Simulation summary

| formula | space group | system | theory | remark | result |
|---|---|---|---|---|---|
| P-4m2 InAlP2 with 6.8×10²⁰ Mg atoms/cm³ occupying 6.25% of the In positions | - | ordered alloy, periodic array of neutral dopants, at the undoped r2SCAN lattice, no spin-orbit coupling | r2SCAN | the same calculation in HSE06 missed its lab check | calculated change in the band gap (undoped host with as many holes in jellium) 0.028 eV; optical effective mass (undoped host with as many holes in jellium) 0.666 m_e; unscreened plasma energy (undoped host with as many holes in jellium) 1.19 eV |
| a-In–Ga–Zn–O with cation ratio In:Ga:Zn = 2:1:3 | - | O atom (bonded to 3 In and 1 Zn at 2.05 to 2.29 Å), defect-free, quenched sample 6 | r2SCAN with semicore states | such values missed their lab check; a learned potential made the glass | quadrupole coupling C_Q of ¹⁷O -1.85 MHz |
| SiHCl3* → SiHCl2* + Cl* over Si-terminated CoSi2(111) in the presence of 3.6 CO per nm² | - | 1.12 nm² cell | harmonic transition-state theory on optB88-vdW//rev-vdW-DF2 | the same calculation in rev-vdW-DF2 missed its lab check on clean surfaces' barriers | log10 of the forward rate constant in s⁻¹ (200 °C) -0.5; log10 of the forward rate constant in s⁻¹ (300 °C) 1.8; log10 of the forward rate constant in s⁻¹ (400 °C) 3.4; log10 of the backward rate constant in s⁻¹ (300 °C, per site at unit coverages) -0.6; log10 of the reaction probability per collision from the gas (300 °C, if the layer doesn't block it) -9.1 |
| Mo in place of one Si atom 2.3 Å below the Mo/Si-terminated tetragonal MoSi2(110) surface | - | - | BEEF-vdW on rescaled rev-vdW-DF2 geometries | the same calculation in rev-vdW-DF2 missed its lab check on pure metals | substitution energy (Mo taken from solid Mo, Si returned to solid Si) 2.25 eV; segregation energy (from the like site 4.5 Å deep, negative if this site is favored) -0.83 eV |
| amorphous Si3N4 with 4.3 NH2 and 4.3 NH per nm² | - | etch step (*N)2(*NH)SiF + HF(g) + HF(g) → (*N)2SiF2 + *NH2 + HF(g) (HF breaking the Si-N back bond (to *NH), with a second HF as the proton's relay), at the Si that starts bonded to F at 1.61, N at 1.70, N at 1.78 and N at 1.82 Å, whose 1.70 Å bond breaks, 1.16 nm² cell | HSE06-D3(BJ)//r2SCAN+rVV10 | not checked against measurements; its edge-sharing tetrahedra may be unusually reactive; one patch of a glass that a learned potential made; one site of one small amorphous model; the path runs on past a lower adduct; the surface is metastable, as it has a lower form | reaction energy (from the separated reactants to the separated products) 1.31 eV; reaction energy (from the separated reactants to the adsorbed products, before desorption) 0.69 eV; desorption energy of the gaseous product 0.62 eV |
| silicon vacancy close to the Si(001)/Si2N2O interface | - | 2.3 Å into the Si from interface 1, at a site bonded to 4 Si | HSE06 | one site in one model | net spin moment (charge state +1) 1 μB; shortest distance across the vacancy, Si-Si (charge state +1) 2.47 Å; largest Hirshfeld spin of one atom, on Si (charge state +1) 0.52 μB |
| bromine diffusion along the Σ11 (113)[1-10] symmetric tilt grain boundary in face-centered cubic rhodium | - | - | RPBE | the same calculation in r2SCAN missed its lab check | migration barrier of the pair of substitutional Br and a vacancy on Rh sites (along [1-10]) 1.65 eV; migration barrier of the pair of substitutional Br and a vacancy on Rh sites (along [33-2]) 2.26 eV; migration barrier of the Br interstitial or interstitialcy (along [1-10]) 0.82 eV; migration barrier of the Br interstitial or interstitialcy (along [33-2]) 1.26 eV |
| interstitial N2 molecule in 1:4:1 amorphous In-Ga-Zn oxide (ratio In:Ga:Zn) | - | mean over sites beside voids | DD-PBE0 | a learned potential made the glass; not checked against measurements; a lower hop is often missed; one hop doesn't show how mobile it is; the sites that gave a value needn't be typical | lowest single-hop barrier (charge 0, N2 moves to another place) 1.92 eV |
| interstitial Co in a-SiOₓ with stoichiometry parameter x = 1.5 | - | charge 0, mean over cells' lowest sites | r2SCAN | this method missed its lab check; the glass is a bond-switching model | distance from Co to its nearest atom 2.13 Å |
| nitrided SiO2 on the (0001) and (000-1) faces of 4H-SiC | - | O atom (bonded to 2 Si at 1.58 to 1.69 Å with an angle of 145°; 2.3 Å from the defect's centre; 0.9 Å into the amorphous SiO2 from the interface at the C face (000-1) of 4H-SiC) at interstitial H (charge -1; 0.2 Å into the amorphous SiO2 from the interface at the C face (000-1) of 4H-SiC) in a stack | r2SCAN ΔSCF on HSE06 geometries | atoms' shifts narrowly missed their lab check; one small model of the interface; atoms move off their sites | core-level O 1s binding-energy shift (relative to the mean line inside the amorphous SiO2 without the defect) -1.85 eV |
| the third transition state in the aqueous cleavage of the Si-N bond of Si(OSiH3)3-NHSiH3 (a cluster model of silicon oxynitride) by F⁻ with NH4⁺ | - | 3 further explicit waters, etchant at 1 mol/L, its parts already together, associative path; at this point: Si-N breaks | B3LYP-D4/C-PCM | - | Si-N distance (bond to the leaving group) 2.518 Å; magnitude of the imaginary frequency 149 cm-1 |
| Ga1 In1 O4 Zn1 | P2/m | Ga vacancy adjacent to a Hf-for-In substitution (V_{Ga}–Hf_{In}), with its cations ordered, on the In site with 6 O neighbours at a mean 2.19 Å, net spin 3 μB at charge +3 and 2 μB at charge +2 | DD-r2SCAN | the same atoms are lower as another defect; the spin is unsure; an unsure charge correction; from an extrapolated curve; such barriers missed their lab check, and real ones can be far lower | classical capture barrier from the configuration-coordinate curves (electron capture at charge +3) 0.47 eV; classical capture barrier from the configuration-coordinate curves (hole capture at charge +2) 0.00 eV |